DFT results

(Zn, O)-codoped Al0.67Sc0.33N in the layered hexagonal structure (buckling fixed at zero, 4.17% cation and 4.17% anion substitution, respectively), fully relaxed Al30Sc16Zn2N46O2 supercell, one special quasi-random structure / r2SCAN (remark: not checked against measurements) / a-axis lattice constant: 3.432 Å / lattice constant c: 4.321 Å
rhombohedral lanthanum aluminum oxide, Hf_{Al}-Sr_{La}, ground-state configuration in each charge state / HSE06 (remark: not checked against measurements) / (+/0) donor level above the valence band: 0.11 eV